Computed values

Calculations on a (11-20)-oriented MgCd₂S₂Te surface (space group P3m1, trigonal) (4.2 Å thick film) with PBEsol yield an electron affinity χ of 3.51 eV.